Computed values

Compound	Symmetry	Case	Theory	Remark	Result	lab value
silver subfluoride (Ag2F)	P-3m1, No. 164	-	PBE	-	unit cell dimension a 3.045 Å; c-axis lattice parameter 5.787 Å; ρ_calc 8.386 g/cc; average nearest-neighbour interatomic distance 2.503 Å; min. internuclear distance 2.503 Å	a = 3.01, c = 5.72 Å (CdI2 type (C6)), density 8.6 g/cm³ (298 K)
ordered Hf0.5Zr0.5O2	C2/m, No. 12	sheet, 2-layer-thick film	LDA (VWN)	-	calculated band gap 4.26 eV	-
RuO2	P42/mnm, No. 136	(001) slab, film 4.6 angstroms in thickness	r2SCAN	doubtful: it includes the strain energy of another functional's geometry	surface energy γ 2.31 J/m2	-
TiPt2S2Se4	-	sheet	PBE	-	me* 0.81 m_0	-
B2 CoAl	Pm-3m	-	rev-vdW-DF2	doubtful	near-Fermi-level density of states (DOS, window half-width ≈ 0.4 eV) 0.441 states/eV per atom	-
Mg2Cd6S3Se5	Cm, No. 8	-	PBE	-	hole effective mass (harmonic mean over directions) 0.344 m_0	-
LaSi2TaO8	I-4m2	-	PBE	doubtful	me* 2.37 m_0	-
RuRh	R-3m, No. 166	(11-20) slab, film 5.4 angstroms in thickness	PBE	-	average nearest-neighbour interatomic distance 2.557 Å; z_max − z_min of the slab's atomic positions 3.843 Å; min. internuclear distance 2.547 Å	-
W2MoSi6	C222, No. 21	neutral Mo antisite on the W site, periodic cell with 36 atoms	PBEsol	-	average outward relaxation of the first-neighbor shell around the defect -0.004 Å; max. displacement of host atoms 0.008 Å	-
PdNiSi2	Pmn21, No. 31	(100) slab, film 5.1 angstroms in thickness	revPBE	doubtful: it includes the strain energy of another functional's geometry	surface energy γ 1.49 J/m2	-
ordered Si0.875Ge0.125	P-43m, No. 215	-	GFN1-xTB (tight binding)	-	G_Hill 44.85 GPa; polycrystalline Young's modulus (Hill) 113.8 GPa; ΔE_mix vs. Fd-3m Ge and Fd-3m Si -53.80 meV/atom; Poisson's ratio (Hill) 0.269; empirically predicted hardness HV 6.772 GPa; longitudinal acoustic velocity (polycrystalline average) 7.520 km/s	-
TaW3S7Se	P3m1, No. 156	neutral S vacancy (site 5 of 7), 36-atom cell, chemical potentials of the pure elements	rev-vdW-DF2	doubtful: it includes the strain energy of another functional's geometry	defect formation energy 3.61 eV	-
CrO3	Ama2	neutral O vacancy (site 1 of 3), 32-atom cell, O-rich	LDA	doubtful: it includes the strain energy of another functional's geometry	defect formation energy 1.62 eV	-
HfCoNiSi2	I-4m2	(100) surface, 3.7 Å film	AM05	doubtful: the cells may differ in a second way, such as a distortion that only some of them made, so their differences needn't come from the stated change	WF 4.15 eV	-
CuO	P42/mmc, No. 131	(101) slab, film 7.6 angstroms in thickness	PBE+D3(BJ)	-	WF 5.38 eV	CuO (C2/c): work function 5.34 eV (photoemission)
PbSrTi2O6	P4mm	Na substituting for Sr, 1 in 4	PBE	-	substitution energy E_sub 4.15 eV	-
B27 FeB	-	(001) slab, film 7.9 angstroms in thickness	PBEsol	-	WF 4.84 eV	FeB (Pnma): work function 3.6 eV
monoclinic Cr3Te4	-	-	PBEsol	-	net spin moment 1.38 μB/atom	saturation moment per atom 0.986 μB (monoclinic)
Mg2CdZnO4	Pmm2, No. 25	substitutional B impurity at the Zn site, 1/4 substitution	r2SCAN+D4	doubtful	net spin magnetisation per cell 0.402 μ_B; max. atomic spin moment ms 0.022 μ_B	-
Ti3Nb2N5	C2/m, No. 12	substitutional O impurity at the N site (site 3 of 3), 1/15 substitution	PBEsol	-	near-Fermi-level density of states (DOS, window half-width ≈ 0.4 eV) 0.420 states/eV per atom	-
rock-salt RbF	-	(001) slab, film 17.2 angstroms in thickness	PBEsol	-	electron affinity 0.72 eV	-
Mg3ZnSn2Ge2N8	P1, No. 1	-	PBE	-	average distance from Mg to its 4 nearest neighbors 2.116 Å	-
HfSe2	-	neutral Hf vacancy in a sheet, under +1% of biaxial strain in its plane, 36-atom cell	PBEsol	-	thickness between the outermost atoms 3.148 Å; average outward relaxation of the first-neighbor shell around the defect -0.006 Å; max. displacement of host atoms 0.093 Å	-
ordered Ba0.1Sr0.1Ca0.8	P4/m, No. 83	-	r2SCAN	doubtful: it includes the strain energy of another functional's geometry	formation enthalpy 0.03 eV atom⁻¹	-
ordered Ba0.5Sr0.5F2	R-3m, No. 166	(11-20) slab, film 6.4 angstroms in thickness	HSE06@PBE	-	calculated band gap 7.16 eV	-
Cd6SSe5	P3m1, No. 156	neutral Cd vacancy (site 6 of 6), 36-atom cell, chemical potentials of the pure elements	PBE	doubtful: it includes the strain energy of another functional's geometry	defect formation energy 3.06 eV	-
SnSi2Ge3	I-4m2, No. 119	(100) slab, H-terminated 4.0 Å slab	PBE	doubtful: it includes the strain energy of another functional's geometry	E_surf with the bulk solid and H2 molecules as reference states 0.152 J/m2	-
BiVP2Br2	Pm, No. 6	sheet, layer number N = 1	PBE+D3(BJ)	-	max. atomic spin moment ms 0.230 μ_B	-
Sn2AsPCl2	Pm, No. 6	sheet, 2-layer-thick film	r2SCAN+D3(BJ)	-	energy of cleavage 0.30 J/m2	-
In2GaSb3Te9	-	sheet	RPBE	doubtful: it includes the strain energy of another functional's geometry	mixing energy relative to isostructural InSbTe3 and GaSbTe3 sheets -0.186 meV/atom	-
ordered HgS0.5Se0.5	P3m1, No. 156	substitutional Sb impurity at the S site (site 1 of 2), 1/8 substitution	r2SCAN+rVV10	doubtful: it includes the strain energy of another functional's geometry	substitution energy E_sub 1.49 eV	-
Hf2GeSiO8	C2/m	-	LDA	-	me* 0.42 m_0	-